Computed values

[DFT-r2SCAN] TiRh8Sn2 [Immm]: colour CIELAB (L*) = 84, colour CIELAB (a*) = 2, colour CIELAB (b*) = -1, colour CIELAB (C*) = 2